First-principles data

a shorted capacitor of polar (Pca21) HfO2 (001) between Ti-ended TiN(111) electrodes, 8 cation planes thick, rock-salt TiN strained to fit the film, abrupt single-domain model, polarization counted from cubic fluorite, with 1/2 O removed for each outermost cation at its top interface, polarized toward the top interface by LDA on r²SCAN+rVV10 geometries (remark: not checked against measurements; electrons in the film probably pin an interface's barrier) => top-contact Schottky barrier for electrons minus that of the stoichiometric contact -0.70 eV
orthorhombic (Pca2_1) HfO2(111) ferroelectric capacitor with Ru(0001) electrodes at zero bias, 6 cation planes thick, hcp Ru strained to fit the film, abrupt single-domain model, polarization counted from cubic fluorite, with 1/2 F added for each outermost cation at its top interface, polarized away from the top interface by RPBE on r²SCAN+rVV10 geometries (remark: not checked against measurements) => top-contact Schottky barrier for electrons minus that of the stoichiometric contact 0.46 eV
wurtzite Al0.67Sc0.33N(0001) capacitor with short-circuited Mo(110) electrodes, 8 cation planes thick, ordered alloy with zigzag chains of the rarer cation, bcc Mo strained to fit the film, single domain, with Ga in place of all the outermost cations at its top interface, polarized toward the top interface by r²SCAN+rVV10 (remark: not checked against measurements) => top-contact Schottky barrier for electrons minus that of the stoichiometric contact 0.62 eV
short-circuited RuO2(100)/Pca2_1-Hf0.5Zr0.5O2(001)/RuO2(100) heterostructure with each electrode terminated by its O plane, 8 cation planes thick, ordered alloy, rutile RuO2 strained to fit the film, abrupt single-domain model, polarization counted from cubic fluorite, with 1/2 O added and 1/2 H added for each outermost cation at its top interface, polarized toward the top interface by r²SCAN+rVV10 (remark: not checked against measurements; sensitive to spin; sensitive to spin in the reference capacitor; the reference film became distorted at an interface) => top-contact Schottky barrier for electrons minus that of the stoichiometric contact 1.73 eV
orthorhombic (Pca2_1) HfO2(001) ferroelectric capacitor with W(110) electrodes at zero bias, 8 cation monolayers, bcc W strained onto the film, atomically abrupt single-domain film, P referred to the centrosymmetric cubic fluorite structure, at the upper interface 1/2 O removed and 1/2 N added per outermost cation, P pointing to the upper interface by LDA on r²SCAN+rVV10 geometries (remark: not checked against measurements) => top-contact Schottky barrier for electrons minus that of the stoichiometric contact -0.85 eV
a shorted capacitor of wurtzite Al0.67Sc0.33N (0001) between Pt(111) electrodes, 8 cation planes thick, ordered alloy with zigzag chains of the rarer cation, fcc Pt strained to fit the film, abrupt single-domain model, with Ga in place of all the outermost cations at its top interface, polarized away from the top interface by LDA on r²SCAN+rVV10 geometries (remark: not checked against measurements) => top-contact Schottky barrier for electrons minus that of the stoichiometric contact -0.22 eV
short-circuited TiN(111)/Pca2_1-ZrO2(001)/TiN(111) heterostructure with each electrode terminated by its Ti plane, 8 cation planes thick, rock-salt TiN strained to fit the film, abrupt single-domain model, polarization counted from cubic fluorite, with 1/2 F added for each outermost cation at its top interface, polarized toward the top interface by PBEsol on r²SCAN+rVV10 geometries (remark: not checked against measurements; a band edge is near the Fermi level in r2SCAN+rVV10, so carriers may spill into the film in the reference capacitor; electrons in the film probably pin an interface's barrier in the reference capacitor) => top-contact Schottky barrier for electrons minus that of the stoichiometric contact 0.45 eV
short-circuited Ir(111)/Hf0.5Zr0.5O2(111)/Ir(111) capacitor with the film in the ferroelectric Pca2_1 phase, 6 cation planes thick, ordered alloy, fcc Ir strained to fit the film, abrupt single-domain model, polarization counted from cubic fluorite, with 1 O removed for each outermost cation at its top interface, polarized away from the top interface by TASK on r²SCAN+rVV10 geometries (remark: not checked against measurements) => top-contact Schottky barrier for electrons minus that of the stoichiometric contact -0.64 eV
a shorted capacitor of tetragonal (P4mm) BaTiO3 (001) between Pt(001) electrodes, 17 cation planes thick, ending in TiO2, fcc Pt strained to fit the film, abrupt single-domain model, with Al in place of all the outermost cations at its top interface, polarized toward the top interface by RPBE on r²SCAN+rVV10 geometries (remark: not checked against measurements; carriers spilled into the film in r2SCAN+rVV10, so barriers and fields reflect a pinned band edge, not the interface; carriers spilled into the film in r2SCAN+rVV10, so barriers and fields reflect a pinned band edge, not the interface in the reference capacitor) => top-contact Schottky barrier for electrons minus that of the stoichiometric contact 0.04 eV
orthorhombic (Pca2_1) Hf0.5Zr0.5O2(001) ferroelectric capacitor with W(110) electrodes at zero bias, 8 cation planes thick, ordered alloy, bcc W strained to fit the film, abrupt single-domain model, polarization counted from cubic fluorite, with Hf in place of all the outermost cations at its top interface, polarized away from the top interface by PBEsol on r²SCAN+rVV10 geometries (remark: not checked against measurements) => top-contact Schottky barrier for electrons minus that of the stoichiometric contact -0.07 eV
orthorhombic (Pca2_1) Hf0.5Zr0.5O2(111) ferroelectric capacitor with Ru(0001) electrodes at zero bias, 6 cation planes thick, ordered alloy, hcp Ru strained to fit the film, abrupt single-domain model, polarization counted from cubic fluorite, with Zr in place of all the outermost cations at its top interface, polarized away from the top interface by PBEsol on r²SCAN+rVV10 geometries (remark: not checked against measurements) => top-contact Schottky barrier for electrons minus that of the stoichiometric contact 0.01 eV
short-circuited TiN(111)/Pca2_1-Hf0.5Zr0.5O2(001)/TiN(111) heterostructure with each electrode terminated by its Ti plane, 8 cation planes thick, ordered alloy, rock-salt TiN strained to fit the film, abrupt single-domain model, polarization counted from cubic fluorite, with Ti in place of all the outermost cations at its top interface, polarized toward the top interface by RPBE on r²SCAN+rVV10 geometries (remark: not checked against measurements; sensitive to spin; electrons in the film probably pin an interface's barrier; the film became distorted at an interface; the reference film became distorted at an interface) => top-contact Schottky barrier for electrons minus that of the stoichiometric contact 0.26 eV
wurtzite Al0.67Sc0.33N(0001) capacitor with short-circuited W(110) electrodes, 8 cation planes thick, ordered alloy with zigzag chains of the rarer cation, bcc W strained to fit the film, abrupt single-domain model, with 1/3 N removed for each outermost cation at its top interface, polarized away from the top interface by RPBE on r²SCAN+rVV10 geometries (remark: not checked against measurements) => top-contact Schottky barrier for electrons minus that of the stoichiometric contact -0.01 eV
wurtzite AlN(0001) capacitor with short-circuited Pt(111) electrodes, 8 cation planes thick, fcc Pt strained to fit the film, single domain, with 1/3 O added for each outermost cation at its top interface, polarized toward the top interface by TASK on r²SCAN+rVV10 geometries (remark: not checked against measurements; an electrode reconstructed; an interface reacted; an electrode reconstructed in the reference capacitor) => top-contact Schottky barrier for electrons minus that of the stoichiometric contact -1.51 eV
short-circuited RuAl(110)/Hf0.5Zr0.5O2(001)/RuAl(110) capacitor with a ferroelectric Pca2_1 film, 8 cation planes thick, ordered alloy, CsCl-type RuAl strained to fit the film, abrupt single-domain model, polarization counted from cubic fluorite, with 1 O added for each outermost cation at its top interface, polarized toward the top interface by r²SCAN+rVV10 (remark: not checked against measurements) => top-contact Schottky barrier for electrons minus that of the stoichiometric contact -0.15 eV
short-circuited IrO2(100)/Pca2_1-Hf0.5Zr0.5O2(001)/IrO2(100) heterostructure with each electrode terminated by its O plane, 8 cation planes thick, ordered alloy, rutile IrO2 strained to fit the film, abrupt single-domain model, polarization counted from cubic fluorite, with 1 O removed for each outermost cation at its top interface, polarized away from the top interface by RPBE on r²SCAN+rVV10 geometries (remark: not checked against measurements; an electrode reconstructed; the reference film became distorted at an interface) => top-contact Schottky barrier for electrons minus that of the stoichiometric contact -1.09 eV